Within r2SCAN on HSE06 geometries, substitutional Ir on the Ti site in tetragonal SrTiO3 [I4/mcm] (charge +1, spin 1, about C1 symmetry, nucleus: Sr with 12 O at 2.64 to 2.87 Å, 3.4 Å from the atom with the most spin) (remark: some of the distortion may be the host's own; the isotropic part lacks core polarization) is found to have an isotropic ⁸⁷Sr hyperfine coupling a of -1.11 MHz and an axial ⁸⁷Sr hyperfine coupling b (A∥ = a + 2b) of -0.18 MHz.